Computed values

MACE-MPA-0 (machine-learned potential) predicts that Lu2HgS4 (Fd-3m) has a formation energy of -1.5 eV/atom.